DFT results

Crystal & Space group & System & Method & Remark & Result \\
\hline
K$_2$CdSnS$_4$ & I$\bar{4}$2m & - & HSE & - & calculated smallest valence-to-conduction band gap at the same k-point 3.233 eV \\
RhCu & P4/nmm & - & GGA-PBEsol & - & K$_0$ 215 GPa \\
MgPd$_5$ & Cmmm & - & PET-OMat-S (machine-learned potential) & - & lowest ω$_{opt}$(Γ) (< 0 if imaginary) 113.2 cm-1 \\
La$_2$MnCoSi$_6$ & Amm2 & - & DFT-LDA & - & formation energy from the elements -0.59 eV per atom \\
SnSi$_4$Ge$_2$C & Cm & biaxially strained by -3% in the (001) plane & r²SCAN & - & d$_{max}$ from Sn to its first coordination shell 2.620 angstrom; strain perpendicular to the (001) plane 2.599 % \\
MoGe$_2$ & P6$_2$22 & - & r²SCAN & without LO-TO splitting & highest-frequency Γ mode without LO–TO splitting 252 cm-1 \\
TaTiSb & P4/nmm & at the lattice parameters of HfTiSb & r²SCAN & - & average nearest-neighbor distance ⟨d$_{NN}$⟩ 2.825 angstrom; average Ta-site bond length (5 nearest neighbors) 2.889 angstrom \\
CsK3Zn2Se4 & Cm & - & GGA-PBEsol & - & K$_0$ 22 GPa \\
GaAl3P2Sb2 & P-4m2 & -1% uniaxial strain along [001] & MS-B86bl & - & atomic volume 24.8 Å³ per atom \\
Cs3SeO4F & P-43m & - & HSE & - & formation energy from the elements -1.71 eV per atom \\
TaNi & P4/nmm & - & DFT-LDA & - & formation energy from the elements -0.25 eV per atom \\
Ga$_2$Al$_3$P$_3$As$_2$ & R3m & +1% (0001) biaxial strain, out-of-plane dimension fixed & r²SCAN & - & lowest ω$_{opt}$(Γ) (< 0 if imaginary) 54.17 cm-1; ⟨ε$_∞$⟩ 8.716; isotropically averaged refractive index n(λ → ∞) 2.952 \\
MgGeAs2O8 & C2/m & - & GGA-PBEsol & without LO-TO splitting & highest-frequency Γ mode without LO–TO splitting 934 cm-1 \\
CsSrBiBr$_6$ & P312 & biaxially strained by -0.8% in the (11$\bar{2}$0) plane & PET-OMat-S+D3(BJ) (machine-learned potential) & - & atomic volume 42.5 Å³ per atom \\
Rb$_4$Li$_2$BiSb & Amm2 & uniaxial [001] strain of -3% & evGW0@PBEsol & - & calculated E$_g$ 1.24 eV \\
LuScTi$_4$Co$_6$ & I4/mmm & at 7.5 GPa & r²SCAN & - & atomic volume 13.7 Å³ per atom \\
ScInGa2N4 & P3m1 & at 1.5 GPa & GGA-PBEsol & - & atomic volume 13.0 Å³ per atom \\
Na2TlPSe4 & I-42m & at 6 GPa & HSE12s & - & calculated smallest valence-to-conduction band gap at the same k-point 2.711 eV \\
CsScO$_2$ & P6$_3$/mmc & - & WC & - & calculated E$_g$ 2.39 eV \\
Pb$_2$HgSe$_2$Te & P$\bar{3}$m1 & - & PET-MAD-S 1.6 (machine-learned potential) & - & formation energy from the elements -0.42 eV per atom \\
TaCr2 & Fd-3m & +2% uniaxial strain along [111], other dimensions held & MN12-SX & - & calculated E$_g$ 0.00 eV \\
Ta$_2$TiMoSi$_4$ & Pmm2 & - & HISS & - & calculated E$_g$ 0.00 eV \\
Cu3Ti-type Cu$_3$Sn & - & biaxially strained by -2.4% in the (010) plane & r²SCAN & - & lowest ω$_{opt}$(Γ) (< 0 if imaginary) 98.12 cm-1 \\
NaAgTe & P4/nmm & - & GGA-PBEsol & - & lowest ω$_{opt}$(Γ) (< 0 if imaginary) 31.16 cm-1 \\
Sn$_4$PbGeS$_2$Te$_4$ & Cm & - & GGA-PBEsol & - & K$_0$ 38 GPa \\
Heusler ScCu$_2$In & Fm$\bar{3}$m & - & HSE & - & DOS near E$_F$ (about ±0.2 eV) 0.284 states/eV per atom; average Fermi velocity 7.406 10⁵ m/s \\
SrPbF6 & R-3 & on the lattice of BaPbF6 & MN12-SX & - & calculated E$_g$ 5.18 eV \\
rock-salt GaTe & - & +2.25% [001]/[110] shear strain & GGA-PBEsol & - & lowest ω$_{opt}$(Γ) (< 0 if imaginary) 86.39 cm-1 \\
Al$_3$GaO$_6$ & Pc & - & HSE & - & atomic volume 8.5 Å³ per atom \\
Na$_2$In$_4$ICl$_5$ & C2/m & - & WC & doubtful: it includes the strain energy of another functional's geometry & formation energy from the elements -1.05 eV per atom \\
Mg$_4$YSc$_3$Ir$_2$ & Amm2 & biaxially strained by -2.25% in the (010) plane & r²SCAN & - & atomic volume 21.1 Å³ per atom \\
PtNO$_2$F$_6$ & Cmmm & at 4.5 GPa & rVV10 & - & lowest ω$_{opt}$(Γ) (< 0 if imaginary) -50.24 cm-1 \\